Computed values

DFT-r2SCAN gives Ca4In2N in I41/amd a transport spin polarisation P_t (negative for minority spin) of 0.00 %, a minimum plasma frequency over all directions of 1.44 eV, a free-carrier plasma frequency along the direction where it is highest of 2.95 eV, a resistivity–mean free path product of 36.6 10⁻¹⁶ Ω m², a best-axis resistivity scaling figure of merit ρ_0 × λ of 27.0 10⁻¹⁶ Ω m² and a product of bulk resistivity and mean free path along the least favourable axis of 125.5 10⁻¹⁶ Ω m².

DFT-r2SCAN gives AlV₂C MAX phase a transport spin polarisation P_t (negative for minority spin) of 0.00 %, a minimum plasma frequency over all directions of 2.18 eV, a free-carrier plasma frequency along the direction where it is highest of 4.74 eV, a resistivity–mean free path product of 11.7 10⁻¹⁶ Ω m², a best-axis resistivity scaling figure of merit ρ_0 × λ of 8.8 10⁻¹⁶ Ω m² and a product of bulk resistivity and mean free path along the least favourable axis of 33.0 10⁻¹⁶ Ω m².

DFT-r2SCAN gives Nb₂Ge in Pnma a transport spin polarisation P_t (negative for minority spin) of 0.00 %, a minimum plasma frequency over all directions of 2.77 eV, a free-carrier plasma frequency along the direction where it is highest of 3.56 eV, a resistivity–mean free path product of 21.6 10⁻¹⁶ Ω m², a best-axis resistivity scaling figure of merit ρ_0 × λ of 18.2 10⁻¹⁶ Ω m² and a product of bulk resistivity and mean free path along the least favourable axis of 27.9 10⁻¹⁶ Ω m².

DFT-r2SCAN predicts that CoTa₂ in I4/mcm has a transport spin polarisation P_t (negative for minority spin) of 0.00 %, a minimum plasma frequency over all directions of 3.54 eV, a free-carrier plasma frequency along the direction where it is highest of 3.63 eV, a resistivity–mean free path product of 12.6 10⁻¹⁶ Ω m², a best-axis resistivity scaling figure of merit ρ_0 × λ of 12.5 10⁻¹⁶ Ω m² and a product of bulk resistivity and mean free path along the least favourable axis of 12.7 10⁻¹⁶ Ω m².

DFT-r2SCAN predicts that Cr₅SiB₂ in I4/mcm has a transport spin polarisation P_t (negative for minority spin) of 0.00 %, a minimum plasma frequency over all directions of 1.32 eV, a free-carrier plasma frequency along the direction where it is highest of 2.08 eV, a resistivity–mean free path product of 31.1 10⁻¹⁶ Ω m², a best-axis resistivity scaling figure of merit ρ_0 × λ of 25.3 10⁻¹⁶ Ω m² and a product of bulk resistivity and mean free path along the least favourable axis of 57.0 10⁻¹⁶ Ω m².

DFT-r2SCAN predicts that Hf5Ge3 in I4/mcm has a transport spin polarisation P_t (negative for minority spin) of 0.00 %, a minimum plasma frequency over all directions of 1.75 eV, a free-carrier plasma frequency along the direction where it is highest of 3.28 eV, a resistivity–mean free path product of 28.0 10⁻¹⁶ Ω m², a best-axis resistivity scaling figure of merit ρ_0 × λ of 16.5 10⁻¹⁶ Ω m² and a product of bulk resistivity and mean free path along the least favourable axis of 42.8 10⁻¹⁶ Ω m².

DFT-r2SCAN predicts that Cu₄YP₃ in P4/nmm has a transport spin polarisation P_t (negative for minority spin) of 0.00 %, a minimum plasma frequency over all directions of 2.66 eV, a free-carrier plasma frequency along the direction where it is highest of 3.08 eV, a resistivity–mean free path product of 34.6 10⁻¹⁶ Ω m², a best-axis resistivity scaling figure of merit ρ_0 × λ of 32.6 10⁻¹⁶ Ω m² and a product of bulk resistivity and mean free path along the least favourable axis of 39.5 10⁻¹⁶ Ω m².

DFT-r2SCAN gives In₃Te₂ in R3̄m a transport spin polarisation P_t (negative for minority spin) of 0.00 %, a minimum plasma frequency over all directions of 3.47 eV, a free-carrier plasma frequency along the direction where it is highest of 4.73 eV, a resistivity–mean free path product of 23.1 10⁻¹⁶ Ω m², a best-axis resistivity scaling figure of merit ρ_0 × λ of 20.1 10⁻¹⁶ Ω m² and a product of bulk resistivity and mean free path along the least favourable axis of 33.2 10⁻¹⁶ Ω m².

r2SCAN+rVV10 gives GaNi₄Ge₃ in Pmc2₁ a transport spin polarisation P_t (negative for minority spin) of 0.00 %, a root mean square Fermi velocity of 4.97 10⁵ m/s, a minimum plasma frequency over all directions of 2.88 eV, a resistivity–mean free path product of 13.4 10⁻¹⁶ Ω m², a best-axis resistivity scaling figure of merit ρ_0 × λ of 8.7 10⁻¹⁶ Ω m² and a product of bulk resistivity and mean free path along the least favourable axis of 29.8 10⁻¹⁶ Ω m².

DFT-r2SCAN gives Nb₃C in P6₃22 a transport spin polarisation P_t (negative for minority spin) of 0.00 %, a minimum plasma frequency over all directions of 2.71 eV, a free-carrier plasma frequency along the direction where it is highest of 4.62 eV, a resistivity–mean free path product of 15.1 10⁻¹⁶ Ω m², a best-axis resistivity scaling figure of merit ρ_0 × λ of 8.6 10⁻¹⁶ Ω m² and a product of bulk resistivity and mean free path along the least favourable axis of 24.2 10⁻¹⁶ Ω m².

DFT-r2SCAN gives Sr₂Ge₃ in Cmcm a transport spin polarisation P_t (negative for minority spin) of 0.00 %, a minimum plasma frequency over all directions of 1.95 eV, a free-carrier plasma frequency along the direction where it is highest of 4.44 eV, a resistivity–mean free path product of 25.3 10⁻¹⁶ Ω m², a best-axis resistivity scaling figure of merit ρ_0 × λ of 14.6 10⁻¹⁶ Ω m² and a product of bulk resistivity and mean free path along the least favourable axis of 56.3 10⁻¹⁶ Ω m².

DFT-r2SCAN predicts that Nb₇Ba₈O₂₄ in P3m1 has a transport spin polarisation P_t (negative for minority spin) of 29 %, a minimum plasma frequency over all directions of 0.04 eV, a free-carrier plasma frequency along the direction where it is highest of 1.23 eV, a resistivity–mean free path product of 110.1 10⁻¹⁶ Ω m², a best-axis resistivity scaling figure of merit ρ_0 × λ of 73.5 10⁻¹⁶ Ω m² and a root mean square Fermi velocity of 2.07 10⁵ m/s.

DFT-r2SCAN gives In₃Pt₂ in P3̄m1 a transport spin polarisation P_t (negative for minority spin) of 0.00 %, a minimum plasma frequency over all directions of 4.17 eV, a free-carrier plasma frequency along the direction where it is highest of 5.89 eV, a resistivity–mean free path product of 18.6 10⁻¹⁶ Ω m², a best-axis resistivity scaling figure of merit ρ_0 × λ of 15.8 10⁻¹⁶ Ω m² and a product of bulk resistivity and mean free path along the least favourable axis of 29.1 10⁻¹⁶ Ω m².

DFT-r2SCAN gives TaBe3 in R-3m a transport spin polarisation P_t (negative for minority spin) of 0.00 %, a minimum plasma frequency over all directions of 3.21 eV, a free-carrier plasma frequency along the direction where it is highest of 3.74 eV, a resistivity–mean free path product of 18.8 10⁻¹⁶ Ω m², a best-axis resistivity scaling figure of merit ρ_0 × λ of 17.5 10⁻¹⁶ Ω m² and a product of bulk resistivity and mean free path along the least favourable axis of 22.1 10⁻¹⁶ Ω m².

DFT-r2SCAN predicts that Ca2AuZn3 in Cm has a transport spin polarisation P_t (negative for minority spin) of 0.00 %, a minimum plasma frequency over all directions of 3.81 eV, a free-carrier plasma frequency along the direction where it is highest of 4.99 eV, a resistivity–mean free path product of 15.0 10⁻¹⁶ Ω m², a best-axis resistivity scaling figure of merit ρ_0 × λ of 13.1 10⁻¹⁶ Ω m² and a product of bulk resistivity and mean free path along the least favourable axis of 17.4 10⁻¹⁶ Ω m².

DFT-r2SCAN predicts that V3C in P6322 has a transport spin polarisation P_t (negative for minority spin) of 0.00 %, a minimum plasma frequency over all directions of 2.61 eV, a free-carrier plasma frequency along the direction where it is highest of 3.80 eV, a resistivity–mean free path product of 13.9 10⁻¹⁶ Ω m², a best-axis resistivity scaling figure of merit ρ_0 × λ of 9.8 10⁻¹⁶ Ω m² and a product of bulk resistivity and mean free path along the least favourable axis of 17.6 10⁻¹⁶ Ω m².

DFT-r2SCAN predicts that Pd4InGe in Pnma has a transport spin polarisation P_t (negative for minority spin) of 0.00 %, a minimum plasma frequency over all directions of 4.49 eV, a free-carrier plasma frequency along the direction where it is highest of 5.49 eV, a resistivity–mean free path product of 14.0 10⁻¹⁶ Ω m², a best-axis resistivity scaling figure of merit ρ_0 × λ of 10.9 10⁻¹⁶ Ω m² and a product of bulk resistivity and mean free path along the least favourable axis of 17.0 10⁻¹⁶ Ω m².

DFT-r2SCAN predicts that Zr₂HfO in Pnna has a transport spin polarisation P_t (negative for minority spin) of 0.00 %, a minimum plasma frequency over all directions of 1.46 eV, a free-carrier plasma frequency along the direction where it is highest of 4.29 eV, a resistivity–mean free path product of 22.8 10⁻¹⁶ Ω m², a best-axis resistivity scaling figure of merit ρ_0 × λ of 10.6 10⁻¹⁶ Ω m² and a product of bulk resistivity and mean free path along the least favourable axis of 69.1 10⁻¹⁶ Ω m².

DFT-r2SCAN gives Sc₃As₂S in Immm a transport spin polarisation P_t (negative for minority spin) of 0.00 %, a minimum plasma frequency over all directions of 3.83 eV, a free-carrier plasma frequency along the direction where it is highest of 4.37 eV, a resistivity–mean free path product of 19.8 10⁻¹⁶ Ω m², a best-axis resistivity scaling figure of merit ρ_0 × λ of 18.1 10⁻¹⁶ Ω m² and a product of bulk resistivity and mean free path along the least favourable axis of 22.8 10⁻¹⁶ Ω m².

DFT-r2SCAN predicts that AgMg₃ in P6₃/mmc has a transport spin polarisation P_t (negative for minority spin) of 0.00 %, a minimum plasma frequency over all directions of 6.99 eV, a free-carrier plasma frequency along the direction where it is highest of 7.06 eV, a resistivity–mean free path product of 11.7 10⁻¹⁶ Ω m², a best-axis resistivity scaling figure of merit ρ_0 × λ of 11.5 10⁻¹⁶ Ω m² and a product of bulk resistivity and mean free path along the least favourable axis of 11.7 10⁻¹⁶ Ω m².

DFT-r2SCAN gives Ti₃Si in P6₃/mmc a transport spin polarisation P_t (negative for minority spin) of 0.00 %, a minimum plasma frequency over all directions of 2.51 eV, a free-carrier plasma frequency along the direction where it is highest of 3.38 eV, a resistivity–mean free path product of 15.9 10⁻¹⁶ Ω m², a best-axis resistivity scaling figure of merit ρ_0 × λ of 11.7 10⁻¹⁶ Ω m² and a product of bulk resistivity and mean free path along the least favourable axis of 19.3 10⁻¹⁶ Ω m².

DFT-r2SCAN gives Sc₃As₂Se in Immm a transport spin polarisation P_t (negative for minority spin) of 0.00 %, a minimum plasma frequency over all directions of 3.69 eV, a free-carrier plasma frequency along the direction where it is highest of 4.28 eV, a resistivity–mean free path product of 20.4 10⁻¹⁶ Ω m², a best-axis resistivity scaling figure of merit ρ_0 × λ of 18.6 10⁻¹⁶ Ω m² and a product of bulk resistivity and mean free path along the least favourable axis of 23.7 10⁻¹⁶ Ω m².

DFT-r2SCAN gives NbZrP in Pnma a transport spin polarisation P_t (negative for minority spin) of 0.00 %, a minimum plasma frequency over all directions of 2.90 eV, a free-carrier plasma frequency along the direction where it is highest of 3.38 eV, a resistivity–mean free path product of 19.8 10⁻¹⁶ Ω m², a best-axis resistivity scaling figure of merit ρ_0 × λ of 18.0 10⁻¹⁶ Ω m² and a product of bulk resistivity and mean free path along the least favourable axis of 23.3 10⁻¹⁶ Ω m².

r2SCAN+rVV10 gives Cu₂HoGe₂ in I4/mmm a transport spin polarisation P_t (negative for minority spin) of 0.00 %, a root mean square Fermi velocity of 8.22 10⁵ m/s, a minimum plasma frequency over all directions of 4.33 eV, a resistivity–mean free path product of 18.7 10⁻¹⁶ Ω m², a best-axis resistivity scaling figure of merit ρ_0 × λ of 18.7 10⁻¹⁶ Ω m² and a product of bulk resistivity and mean free path along the least favourable axis of 18.9 10⁻¹⁶ Ω m².

DFT-r2SCAN gives Ir₂Si in Pnma a transport spin polarisation P_t (negative for minority spin) of 0.00 %, a minimum plasma frequency over all directions of 2.72 eV, a free-carrier plasma frequency along the direction where it is highest of 3.43 eV, a resistivity–mean free path product of 17.8 10⁻¹⁶ Ω m², a best-axis resistivity scaling figure of merit ρ_0 × λ of 15.4 10⁻¹⁶ Ω m² and a product of bulk resistivity and mean free path along the least favourable axis of 24.5 10⁻¹⁶ Ω m².

r2SCAN+rVV10 predicts that PdAsSe in P2₁3 has a transport spin polarisation P_t (negative for minority spin) of 0.00 %, a root mean square Fermi velocity of 4.16 10⁵ m/s, a minimum plasma frequency over all directions of 3.61 eV, a resistivity–mean free path product of 17.3 10⁻¹⁶ Ω m², a best-axis resistivity scaling figure of merit ρ_0 × λ of 17.3 10⁻¹⁶ Ω m² and a product of bulk resistivity and mean free path along the least favourable axis of 17.3 10⁻¹⁶ Ω m².

r2SCAN+rVV10 predicts that PtSbTe in P2₁3 has a transport spin polarisation P_t (negative for minority spin) of 0.00 %, a root mean square Fermi velocity of 6.06 10⁵ m/s, a minimum plasma frequency over all directions of 4.03 eV, a resistivity–mean free path product of 19.0 10⁻¹⁶ Ω m², a best-axis resistivity scaling figure of merit ρ_0 × λ of 19.0 10⁻¹⁶ Ω m² and a product of bulk resistivity and mean free path along the least favourable axis of 19.0 10⁻¹⁶ Ω m².

DFT-r2SCAN gives Nb₂Te in P4/nmm a transport spin polarisation P_t (negative for minority spin) of 0.00 %, a minimum plasma frequency over all directions of 1.81 eV, a free-carrier plasma frequency along the direction where it is highest of 2.74 eV, a resistivity–mean free path product of 24.5 10⁻¹⁶ Ω m², a best-axis resistivity scaling figure of merit ρ_0 × λ of 21.7 10⁻¹⁶ Ω m² and a product of bulk resistivity and mean free path along the least favourable axis of 33.0 10⁻¹⁶ Ω m².

DFT-r2SCAN gives CaSr₄Si₃ in I4/mcm a transport spin polarisation P_t (negative for minority spin) of 0.00 %, a minimum plasma frequency over all directions of 0.43 eV, a free-carrier plasma frequency along the direction where it is highest of 0.50 eV, a resistivity–mean free path product of 532.2 10⁻¹⁶ Ω m², a best-axis resistivity scaling figure of merit ρ_0 × λ of 474.6 10⁻¹⁶ Ω m² and a product of bulk resistivity and mean free path along the least favourable axis of 702.4 10⁻¹⁶ Ω m².

DFT-r2SCAN gives Zn₃TcZr₄ in Im3̄m a transport spin polarisation P_t (negative for minority spin) of 0.00 %, a minimum plasma frequency over all directions of 3.27 eV, a free-carrier plasma frequency along the direction where it is highest of 3.27 eV, a resistivity–mean free path product of 16.6 10⁻¹⁶ Ω m², a best-axis resistivity scaling figure of merit ρ_0 × λ of 16.6 10⁻¹⁶ Ω m² and a product of bulk resistivity and mean free path along the least favourable axis of 16.6 10⁻¹⁶ Ω m².

DFT-r2SCAN predicts that Ti₅Ge₃ in P6₃/mcm has a transport spin polarisation P_t (negative for minority spin) of 0.00 %, a minimum plasma frequency over all directions of 2.12 eV, a free-carrier plasma frequency along the direction where it is highest of 2.91 eV, a resistivity–mean free path product of 23.3 10⁻¹⁶ Ω m², a best-axis resistivity scaling figure of merit ρ_0 × λ of 16.7 10⁻¹⁶ Ω m² and a product of bulk resistivity and mean free path along the least favourable axis of 29.0 10⁻¹⁶ Ω m².

DFT-r2SCAN gives Sc2InAl in P4/mmm a transport spin polarisation P_t (negative for minority spin) of 0.00 %, a minimum plasma frequency over all directions of 3.51 eV, a free-carrier plasma frequency along the direction where it is highest of 3.59 eV, a resistivity–mean free path product of 17.9 10⁻¹⁶ Ω m², a best-axis resistivity scaling figure of merit ρ_0 × λ of 17.6 10⁻¹⁶ Ω m² and a product of bulk resistivity and mean free path along the least favourable axis of 18.7 10⁻¹⁶ Ω m².